DFT results

Formula; Space group; Case; Functional; Result
boron phosphide; #216; P on B's site at the P core of the 30° Shockley partial, Burgers vector 1/6⟨112⟩, line along ⟨110⟩, glide plane (111), core structure: glide set, with its core atoms paired along the line, one defect per 12.8 Å of line; r²SCAN; "distance between phosphorus and its closest atom in the bulk, charge +2 2.16 Å; Löwdin charge of P in the bulk, charge state +2 0.34 e"
gallium(III) nitride; #186; P on N's site at the perfect basal screw dislocation, Burgers vector 1/3⟨11-20⟩, line along ⟨11-20⟩, core structure: shuffle set, in the middle of a six-membered ring, one defect per 12.7 Å of line; r²SCAN; "distance between phosphorus and its closest atom in the bulk, charge 0 2.20 Å; Löwdin charge of P in the bulk, charge state 0 -0.21 e; relaxation volume in the bulk, charge state 0 14.4 Å3"